Calculated properties

tetragonal Mn2NdSi2 (I4/mmm) by r²SCAN → gain of a spin spiral over the lowest collinear order 0.0 meV per magnetic atom, twist of the spin spiral 0 ° per nm, angle from collinear of the spiral's nearest spins that turn 0.00 °
orthorhombic BiMoS3 (Amm2) by r2SCAN+rVV10 → energy of formation -0.69 eV/atom
triclinic BaNi2O6Ti (P1) by r2SCAN+U → energy of formation -2.16 eV/atom
MnFe2Co (I4/mmm) by r²SCAN → theoretical band gap 0.00 eV
monoclinic MoS8V4 (Cm) by r²SCAN → net moment 0.00 μB/atom
orthorhombic Ge3Ir5Sr (Cmcm) by r²SCAN → volume 17.6 Å³/atom
Ti4MnIn2Ga (P4/mmm) by r²SCAN → shear modulus 69.4 GPa, Young's modulus 170 GPa
Cu2ZrO5 (Cc) by r²SCAN → volume 10.7 Å³/atom
BaB2C4 (P-6) by r²SCAN → energy of formation -0.25 eV/atom
monoclinic Au4NiS3 (P2) by r2SCAN+rVV10 → volume 19.6 Å³/atom
rhombohedral SnTa4 (R-3m) by r²SCAN → net moment 0.00 μB/atom
hexagonal AlSc2 (P63/mmc) by r²SCAN → net moment 0.26 μB/atom
monoclinic Al3O4 (C2/c) by r²SCAN → volume 9.0 Å³/atom
tetragonal N4Sr2TiV (P4/nmm) by r²SCAN → largest atomic moment 0.63 μB, magnetisation 0.00 T, size of the spin polarisation at Fermi level 0.00 %, lead of parallel spins over the best other order -16 meV per magnetic atom
tetragonal CdGeHgP4Si (I-4), (101)-oriented surface by r2SCAN+rVV10 (remark: may be polar) → surface energy 1.01 J/m2
tetragonal ErMo3 (P4/n) by r²SCAN → density 9.68 g/cm³, energy above competing phases 105 meV/atom, states at Fermi level 0.73 per eV per atom
tetragonal MnO2Zn (I-42m) by r2SCAN+U → density 5.04 g/cm³, energy above competing phases 20 meV/atom
tetragonal Co3S5Ti (I-4) by r2SCAN+rVV10 → energy of formation -0.78 eV/atom
tetragonal BaNiO4Ti (I4/mmm) by r2SCAN+U → largest atomic moment 1.64 μB, magnetisation 0.00 T, lead of parallel spins over the best other order -99 meV per magnetic atom
La2NiO5 (C2/m) by r2SCAN+U → net moment 0.00 μB/atom
rhombohedral Al3BiO6 (R-3) by r2SCAN+rVV10 → bulk modulus 72 GPa
orthorhombic Be4MgO5 (Cmc21) by r2SCAN+U → volume 7.5 Å³/atom
InVTe3 (P21/m) by r2SCAN+rVV10 (remark: the magnetic order is undecided) → largest atomic moment 2.51 μB, magnetisation 0.17 T, size of the spin polarisation at Fermi level 79 %, lead of parallel spins over the best other order 2 meV per magnetic atom
orthorhombic CuGaO6Sc2 (Ibca) by r2SCAN+U → density 4.85 g/cm³
monoclinic CoCuO2Rb (P21) by r2SCAN+U → energy of formation -1.11 eV/atom
monoclinic CuMoS6Te2 (Pm) by r2SCAN+rVV10 → density 4.12 g/cm³, energy above competing phases 79 meV/atom, cohesive energy 3.64 eV/atom, states at Fermi level 0.16 per eV per atom
LaBiO2 (P-1) by r2SCAN+rVV10 → volume 20.3 Å³/atom
hexagonal LiPSr (P63/mmc) by r²SCAN → density 3.13 g/cm³, energy above competing phases -69 meV/atom, cohesive energy 3.41 eV/atom
monoclinic AuInMgSe2 (P21/m) by r2SCAN+rVV10 → energy of formation -0.81 eV/atom
monoclinic HNiO2 (Cm) by r2SCAN+U → largest atomic moment 1.01 μB, magnetisation 0.35 T, lead of parallel spins over the best other order 9.5 meV per magnetic atom
monoclinic AgF4NO (P21/c) by r²SCAN → theoretical band gap 2.03 eV
Ag3SbO3 (R-3) by r2SCAN+rVV10 → energy of formation -0.83 eV/atom